compound & symmetry & functional & mean Sr Bader volume [Å³] & mean Eu Bader volume [Å³] & mean Zr Bader volume [Å³] & mean Ti Bader volume [Å³] & mean O Bader volume [Å³] \\
\hline
SrEuZrTiO₆ & F4̄3m & DFT-r2SCAN & 16.5 & 17.8 & 9.5 & 6.6 & 13.3 \\